KLiBe2Sb2 (space group P-3m1) | PET-MAD-S 1.6 (machine-learned potential) | formation energy -0.33 eV/atom
Zr2HfN3 (space group P-6m2) | BEEF-vdW | formation energy -1.65 eV/atom
Ru6AlNb2Ti3 (space group C2/m) | DFT-HSE06 | formation energy -0.86 eV/atom
Ti3C (space group R-3c) | DFT-PBEsol | formation energy -0.47 eV/atom
Nb2TiN3 (space group P6_3mc) | PET-OMAD-S (machine-learned potential) | formation energy -1.11 eV/atom
InTlCl2F4 (space group C2/m) | r2SCAN+D3(BJ)-ATM | formation energy -1.96 eV/atom
ordered Rb0.6Na0.4I (space group Immm) | DFT-r2SCAN | formation energy -1.72 eV/atom
Rh2Sn3Si (space group Fmm2) | DFT-r2SCAN | formation energy -0.28 eV/atom
HgPb3Se2Te2 (space group R-3m) | AM05 (remark: doubtful: it includes the strain energy of another functional's geometry) | formation energy -0.31 eV/atom
ordered SnS0.4Se0.2Te0.4 (space group C2/m) | r2SCAN+rVV10 (remark: doubtful: it includes the strain energy of another functional's geometry) | formation energy -0.37 eV/atom
ordered Mg0.75Hg0.25O (space group Pmmm) | DFT-PBEsol | formation energy -2.06 eV/atom
ScYB4 (space group Pmma), (2,2) superlattice | DFT-r2SCAN | formation energy -0.75 eV/atom
ordered Ta0.5Nb0.5W2 (space group P-3m1) | DFT-PBEsol | formation energy -0.08 eV/atom
Cd2Ir (space group Fm-3m) | vdW-DF-C09 | formation energy 0.42 eV/atom
Ti3Pt3Ge2Pb (space group I-4m2) | rev-vdW-DF2 (remark: doubtful: it includes the strain energy of another functional's geometry) | formation energy -0.69 eV/atom
LuSeF (space group P-6m2) | PET-MAD-S 1.6 (machine-learned potential) | formation energy -3.06 eV/atom